When dissolved Li in TiSi2 in Fddd (rich limits set by the pure elements or spontaneous vacancies, ignoring other compounds) is calculated with r²SCAN (remark: this method missed its lab check), the equilibrium activation energy for diffusion by the Si vacancy mechanism, relative to its most stable site (Ti-rich limit) is 2.30 eV and the Q (V_Si mechanism, equilibrium, Si-rich, from the most stable site) is 3.37 eV.

We ran RPBE on r2SCAN geometries on dissolved Na in CoSi2 in #225 (chemical-potential range limited by precipitation of the pure elements or by vacancies forming spontaneously, without other compounds as competing phases) (remark: the same calculation in r2SCAN missed its lab check; this route is in doubt) and found that its equilibrium activation energy for diffusion by the Si vacancy mechanism, relative to its most stable site (Co-rich limit) is 1.98 eV and its Q (V_Si mechanism, equilibrium, Si-rich, from the most stable site) is 2.82 eV.

We ran optB86b-vdW on r2SCAN geometries on dissolved Pt in NiSi in #62 (chemical-potential range limited by precipitation of the pure elements or by vacancies forming spontaneously, without other compounds as competing phases) (remark: the same calculation in r2SCAN missed its lab check; may not be converged with the cell's size; this route is in doubt) and found that its equilibrium activation energy for diffusion by the Si vacancy mechanism, relative to its most stable site (Ni-rich limit) is 2.22 eV and its Q (V_Si mechanism, equilibrium, Si-rich, from the most stable site) is 5.17 eV.

When dissolved Na in TaSi2 in #180 (chemical-potential range limited by precipitation of the pure elements or by vacancies forming spontaneously, without other compounds as competing phases) is calculated with PBEsol on r2SCAN geometries (remark: the same calculation in r2SCAN missed its lab check), the equilibrium activation energy for diffusion by the Si vacancy mechanism, relative to its most stable site (Ta-rich limit) is 2.35 eV and the Q (V_Si mechanism, equilibrium, Si-rich, from the most stable site) is 4.51 eV.